First-principles data

When a neutral Nb-on-Mo antisite in MoNbN2 (space group P-6m2) (36-atom cell) is calculated with WC, the density of states N(E) averaged over approximately E_F ± 0.4 eV is 0.421 states/eV per atom.
We ran PBE on a bismuth-on-germanium substitution in tetragonal FeNi2Ge (space group No. 123) (25% Bi-doped) (remark: not the ground state) and found that its density of states N(E) averaged over approximately E_F ± 0.4 eV is 0.890 states/eV per atom, its degree of spin polarisation around E_F is -44.24 %, its total magnetization of the cell is 9.232 μB and its highest spin moment of any atom is 2.115 μB.
We ran r²SCAN+SOC on hexagonal WMoN2 (space group No. 194) and found that its density of states N(E) averaged over approximately E_F ± 0.4 eV is 0.379 states/eV per atom.
We ran LDA on tetragonal Ti4O5 (space group No. 87) and found that its density of states N(E) averaged over approximately E_F ± 0.4 eV is 0.438 states/eV per atom.
We ran r2SCAN on TiSiGe (space group P2/c) and found that its density of states N(E) averaged over approximately E_F ± 0.4 eV is 0.334 states/eV per atom.
We ran PBEsol on the (11-20) face of nickeline (NiAs) (5.5 Å thick film) and found that its density of states N(E) averaged over approximately E_F ± 0.4 eV is 0.657 states/eV per atom.
We ran LDA on Mo2Cr2CN3 (space group P3m1) and found that its density of states N(E) averaged over approximately E_F ± 0.4 eV is 0.511 states/eV per atom.
When an indium-on-tin substitution (site 2 of 4) in orthorhombic La3Sn7 (space group No. 65) (14.3% In-doped) is calculated with PBE, the density of states N(E) averaged over approximately E_F ± 0.4 eV is 0.570 states/eV per atom.
When hexagonal BaAlGe (space group No. 187) is calculated with PBE, the density of states N(E) averaged over approximately E_F ± 0.4 eV is 0.532 states/eV per atom.
We ran r²SCAN+SOC on a neutral hafnium antisite on the tantalum site (site 1 of 2) in monoclinic Hf2Ta2NbC5 (space group No. 8) (30-atom supercell) and found that its density of states N(E) averaged over approximately E_F ± 0.4 eV is 0.253 states/eV per atom.
We ran revPBE on antimony on a lattice site in Ge (site fraction 1/32) and found that its density of states N(E) averaged over approximately E_F ± 0.4 eV is 0.134 states/eV per atom.
When a gallium-on-lead substitution in cubic Ta6SnPb (space group No. 200) (site fraction 1/4) is calculated with PBEsol (remark: doubtful), the density of states N(E) averaged over approximately E_F ± 0.4 eV is 0.934 states/eV per atom.
When a lead-on-mercury substitution in CsCl-type LiHg (space group No. 221) (site fraction 1/16) is calculated with SCAN, the density of states N(E) averaged over approximately E_F ± 0.4 eV is 0.294 states/eV per atom.
We ran r2SCAN on monoclinic Pd2Pt2GeSi3 (space group No. 6) and found that its density of states N(E) averaged over approximately E_F ± 0.4 eV is 0.270 states/eV per atom.
When trigonal SnSi5C4Ge2 (space group No. 156) is calculated with TPSS, the density of states N(E) averaged over approximately E_F ± 0.4 eV is 0.164 states/eV per atom.
When a neutral boron vacancy in hexagonal TiB2 (24-atom supercell) is calculated with TPSS, the density of states N(E) averaged over approximately E_F ± 0.4 eV is 0.269 states/eV per atom.
We ran revPBE on Nb5MoN6 (space group P-6m2) and found that its density of states N(E) averaged over approximately E_F ± 0.4 eV is 0.281 states/eV per atom.
We ran MS2 on a tantalum-on-titanium substitution in TiSi2-type TiGe2 (25% Ta-doped) and found that its density of states N(E) averaged over approximately E_F ± 0.4 eV is 0.310 states/eV per atom.
When trigonal Ge2SiC (space group No. 156) is calculated with GFN1-xTB (tight binding), the density of states N(E) averaged over approximately E_F ± 0.4 eV is 0.163 states/eV per atom.
When a neutral nitrogen vacancy (site 1 of 3) in trigonal Al4N3P (space group No. 156) (32-atom supercell) is calculated with SCAN, the density of states N(E) averaged over approximately E_F ± 0.4 eV is 0.121 states/eV per atom.
We ran LDA (VWN) on a tin-on-bismuth substitution (next to 3 Ag, 1 Cu and 10 Li) in rhombohedral Li4AgCuBi2 (space group No. 160) (25% Sn-doped) and found that its density of states N(E) averaged over approximately E_F ± 0.4 eV is 0.128 states/eV per atom.
We ran PBE on As substituting for Si (next to 2 Co, 2 Ni and 6 Si) in CoNi3Si8 (space group Cmmm) (12.5% As) and found that its density of states N(E) averaged over approximately E_F ± 0.4 eV is 0.289 states/eV per atom.
We ran PBEsol on monoclinic Sn3N2P2 (space group No. 11) and found that its density of states N(E) averaged over approximately E_F ± 0.4 eV is 0.070 states/eV per atom.
When a neutral oxygen vacancy (site 2 of 3) in orthorhombic NbTi3O8 (space group No. 65) (24-atom supercell) is calculated with PBEsol, the density of states N(E) averaged over approximately E_F ± 0.4 eV is 0.489 states/eV per atom.